DFT results

Within r2SCAN with spin–orbit coupling, MnRhSi in Pnma is found to have a μ$_{orb}$ of Mn (spins ∥ a) of 0.021 μ_B, a μ$_{orb}$ of Si (spins ∥ a) of 0.001 μ_B, an orbital magnetic moment of manganese with spins along c of 0.020 μ_B, an orbital magnetic moment of rhodium with spins along c of 0.015 μ_B and an orbital magnetic moment of silicon with spins along c of -0.002 μ_B.